r2SCAN+rVV10 predicts that At2 Pb3 Te2 (space group C2/m, No. 12) has a convex hull distance ΔE_hull of 28 meV/atom, a D_calc of 7.79 g/cm^3 and a formation energy per atom including spin-orbit coupling of -0.380 eV atom⁻¹.
r²SCAN predicts that LaPd6Ga4 (space group P-6m2) has a C_abs/V of a small sphere in water (400–700 nm) of 18 μm²/μm³ and a C_abs/V of a small sphere in water (700–1350 nm) of 5.4 μm²/μm³.
r2SCAN+U gives SrBiPuO6 (space group P-31c) a heat of formation of -2.28 eV atom⁻¹.
r²SCAN gives Ba1 Sr2 Zn9 (space group R3̄m, No. 166) a heat of formation of -0.18 eV atom⁻¹.